At the PBE0 level, orthorhombic Ca3F8Mg (No. 71) shows a V/N of 14.7 Å^3/atom. According to r²SCAN+SOC, the (110) surface of ScZrRuGa (P4mm) (11.5 Å film) has an electronic density of states near the Fermi level (within about 0.2 eV) of 0.618 states/eV per atom. According to r2SCAN, monoclinic InSe3Y (010) (No. 11) (4.1 Å film) has a CBM depth below vacuum of 3.95 eV. At the OFR2 level, neutral v_Ga in tetragonal Al4AsGaP4 (No. 82) (40-atom cell) shows a calculated largest spacing between adjacent energy levels near the Fermi level of 1.161 eV and a calculated E_gap (HOMO-LUMO) of 0.290 eV. According to mBEEF, Mo substituting for V (site 1 of 2) in HfTi5V2N4 (Pm) (16.7% Mo) has an electronic density of states near the Fermi level (within about 0.4 eV) of 0.535 states/eV per atom. According to PBEsol, the (010) surface of YNbN2O (Pmc21) (18.5 Å film) has a calculated direct gap Eg,dir of 2.246 eV. According to r2SCAN, Ta_Fe (next to 4 Fe and 4 Si) in gupeiite (Fe3Si) (1 in 24) has an a of 5.672 Å, a mean dopant-site bond length (CN = 8) of 2.575 Å and a relative variation of the volume per atom of 2.748 %. According to OFR2, orthorhombic AgZn4 (001) (No. 71) (6.8 Å film) (remark: doubtful: it includes the strain energy of another functional's geometry) has a surface energy of 1.20 J/m^2. According to PBEsol+SOC, hexagonal Co7Rh3 (No. 187) has an electronic density of states near the Fermi level (within about 0.4 eV) of 1.194 states/eV per atom, a max. atomic spin moment ms of 1.769 μB and a largest orbital moment magnitude on any atom of 0.094 μB. According to BEEF-vdW, Pb substituting for In in In2MnTeO8 (Cmmm) (1 in 4) (remark: doubtful: the cell isn't fully relaxed) has a ΔE_sub of 2.02 eV. At the HISS level, monoclinic AlCdCuTe3 (010) (No. 8) (6.5 Å film) shows a CBM depth below vacuum of 3.96 eV. At the PET-OMat-S (machine-learned potential) level, Ti_Zr (next to 3 Ir and 4 P) in triclinic IrPZr2 (No. 2) (1 in 16) shows a ΔE_sub of 0.56 eV. According to PBEsol, the (110) surface of BaRu2O8 (C2/m) (9.4 Å film) has a surface energy of 0.04 J/m^2. At the r2SCAN level, a (10-10) thin film of Cl6LiTiTl2 (about 12 Å thick (on the ordered crystal's own axes), with I for the outermost Cl) shows a CBM depth below vacuum of 4.19 eV. At the PBEsol level, cubic GaPu3 (111) (No. 221) (5.1 Å film) (remark: not the ground state; doubtful: differences from other cells or methods may come from unequal k-meshes, smearings or other settings) shows a max. atomic spin moment ms of 5.179 μB. According to r2SCAN, tetragonal In3TiZr4 (No. 139) has a V/N of 21.5 Å^3/atom.